Calculated properties

| crystal | system | theory | remark | W 4f7/2 core-level binding energy (CLBE, Fermi-level reference, aligned to one measured peak) [eV] | W 4f7/2 relative binding energy (substrate line set to zero) [eV] |
|---|---|---|---|---|---|
| clean W(110) surface | surface W atom (bonded to 10 W, and to Zn of the adsorbate; level with the adsorbate-free surface's top heavy atom; one of 3 alike) beside reacted ZnEt2 (split into C2H5Zn (on W) and C2H5 (on W)), coverage 0.88 per nm² | RPBE ΔSCF on r2SCAN+rVV10 geometries | its lab check passed, but had no case like this; other products may be lower | 31.09 | -0.31 |